First-principles data

Formula & Space group & Method & Formation energy from the elements [eV/atom] \\
\hline
K$_3$AcPu$_2$Te$_6$ (potassium actinium plutonium telluride) & C2/m & r2SCAN+rVV10 & -1.6 \\